Computed values

According to PBEsol, fully quasi-harmonic, SrLaAlO4 (strontium lanthanum aluminum oxide) (#107) has an average linear CTE at 300 K from full quasi-harmonic PBEsol calculations of 11.5 ppm/°C. When SrLaAlO4 (I4/mmm) is measured, the linear thermal expansion coefficient is 10 10⁻⁶/K (single crystal).
At the DFT (PBEsol) level, NdOsRhB2 (neodymium osmium rhodium boride) (#43) shows an average linear CTE at 300 K from full quasi-harmonic PBEsol calculations of 5.4 ppm/°C, a proportion of the expansion from γ > 0 modes offset by γ < 0 modes at 300 K in PBEsol of 0.0 % and a magnitude of the average linear CTE at 300 K from PBEsol of 5.3 ppm/°C.
According to DFT (PBEsol), BaTaNbO6 (barium tantalum niobium oxide) (#26) has an average linear CTE at 300 K from full quasi-harmonic PBEsol calculations of 7.9 ppm/°C and a proportion of the expansion from γ > 0 modes offset by γ < 0 modes at 300 K in PBEsol of 0.0 %.
According to DFT (PBEsol), LiLuCo2B8 (lithium lutetium cobalt boride) (#38) has an average linear CTE at 300 K from full quasi-harmonic PBEsol calculations of 6.9 ppm/°C and a proportion of the expansion from γ > 0 modes offset by γ < 0 modes at 300 K in PBEsol of 0.0 %.